Computed values

AgLaS2SeSr (Cmcm)
functional: OFR2
electron effective mass m*: 1.29 m_0

Br2Cl4HfRb2 (C2/m)
functional: DFT (PBEsol)
remark: doubtful
electron effective mass m*: 1.42 m_0

C6H6In2F2O4 (P-1), at 1 GPa
functional: r2SCAN+D3(BJ)-ATM+SOC
electron effective mass m*: 0.93 m_0

K2Ga2As3 (P21/c), +2.25% uniaxial strain along [100]
functional: AM05
electron effective mass m*: 0.16 m_0